Calculated properties

Cu (110), bare, reaction Ru(EtCp)2 → C14H17Ru* + H* (by C-H scission; Ru(EtCp)2 = bis(ethylcyclopentadienyl)ruthenium), 1.08 nm² of surface per supercell; rev-vdW-DF2//r2SCAN+rVV10 (remark: not checked against measurements); final-state energy with products adsorbed, relative to reactants at infinite separation -0.87 eV
amorphous SiO2 with 4.1 OH per nm², dicarbonyl(cyclopentadienyl)cobalt adsorbed on a full inhibitor layer of bis(dimethylamino)dimethylsilane (bound by SiMe2(NMe2)2 + H* → SiC4H12N* + C2H7N; 2.1 per nm²), less one molecule per cell,, 1.45 nm² cell; r2SCAN+rVV10 (remark: not checked against measurements; one patch of a glass that a learned potential made; the reference layer relaxed to a lower form; the slab has a lower form); molecular E_ads, negative for exothermic adsorption -0.67 eV
Si(100)-(2×1) with one H and one OH per dimer, OH on the same side of the row throughout, versus amorphous SiO2 carrying 4.1 OH per square nanometre, initial uptake of bis(cyclopentadienyl)ruthenium with no inhibitor, P_prec = 10 Pa; transition-state theory on optB88-vdW//r2SCAN+rVV10 (no better than guessing on published processes) (remark: r2SCAN+rVV10 missed its lab check on sticking probabilities; first steps on ideal surfaces, not a film's selectivity; one patch of a glass that a learned potential made; the slab has a lower form; this approach missed its lab check on selectivity; uptake on hydroxylated Si may be too high); lg of the hydroxylated Si/SiO2 uptake rate ratio at 150 °C -4.0; lg of the hydroxylated Si/SiO2 uptake rate ratio at 250 °C -3.4; lg of the hydroxylated Si/SiO2 uptake rate ratio at 350 °C -3.4
clean distorted cubic-phase TaN(100), reaction HfCpCl3 → C5H4Cl3Hf* + H* (by C-H scission, with the H going to the surface's N; HfCpCl3 = trichloro(cyclopentadienyl)hafnium), in-plane cell area 1.54 nm², pressure of the gas 10 Pa; transition-state theory on r2SCAN+rVV10 (remark: this method missed its lab check on sticking probabilities; a structure isn't fully relaxed; its electronic state is in doubt; the ideal slab's distortion is peculiar to this cell; the product can fall back, so it assumes a further step that takes 1 s; with estimated vibrations); log₁₀ of the net reaction rate per surface site (s⁻¹) at 150 °C, side reactions ignored -5.6; log₁₀ of the net reaction rate per surface site (s⁻¹) at 250 °C, side reactions ignored -4.4; log₁₀ of the net reaction rate per surface site (s⁻¹) at 350 °C, side reactions ignored -3.6; log₁₀ of the net reaction rate per surface site (s⁻¹) at 450 °C, side reactions ignored -3.0